Calculated properties

Compound, Case, Method, Remark, Local s spin magnetization inside the PAW sphere [electrons]
reduced-density amorphous InGaZnO4 (ρ = 4.75 g cm⁻³), "H atom (neighbours In at 1.84 Å (which has 4 O), Zn at 1.85 Å (4 O); nearest O at 2.60 and 2.61 Å) at an O vacancy holding one H (charge 0; as H on metal; the missing O was bonded to 2 In and 1 Zn; nearest metals In at 2.1 Å, Zn at 2.5 Å, In at 2.5 Å, Zn at 2.6 Å and Zn at 3.7 Å)", LAK on r2SCAN geometries, a learned potential made the glass; this form is never the stable one in HSE06, 0.012